monoclinic ZrSnSe4 [P2/m] by MACE-MPA-0 (machine-learned potential) (remark: doubtful: it includes the strain energy of another functional's geometry) -> mixing energy relative to SnSe2 and ZrSe2 in the R-3m structure 50.59 meV/atom